First-principles data

ZrSSe [R3m], sheet, 3 layers by PBE+D3(BJ) (remark: doubtful) => CBM depth below vacuum 6.1 eV
hexagonal cadmium(II) selenide, (10-10) facet, 7.5 Å thick film by GGA-PBE => CBM depth below vacuum 4.3 eV; vs lab value: CdSe (hexagonal, P63mc): electron affinity 4.95 eV
monoclinic BiSbTe3 [P2_1/m], nanosheet, 1-layer by HSE06@PBE => CBM depth below vacuum 4.0 eV
Ga2TeSe [P3m1], sheet, 3 layers by LDA (remark: doubtful) => CBM depth below vacuum 4.8 eV
GeSnSSe [R3m], (11-20) surface, 4.0 Å film by HSE06@PBE => CBM depth below vacuum 3.6 eV
rhombohedral GaAlSb2 (gallium aluminum antimonide) [R3m], (11-20) facet, 8.8 Å thick film by HSE => CBM depth below vacuum 3.8 eV
orthorhombic HfSnS4 (hafnium tin sulfide) [Imma], (1 1 0) facet, 7.8 Å thick film by r²SCAN => CBM depth below vacuum 5.2 eV
ZrTiO4 [Pmc21], (110) surface, 3.6 Å film by RPBE => CBM depth below vacuum 3.6 eV